* AsF4K [C2]: TASK (remark: doubtful) harmonic mean of the directional hole effective masses 7.735 m_e
* CuLaPt2 [Cmmm]: r2SCAN V/N 18.4 A^3/atom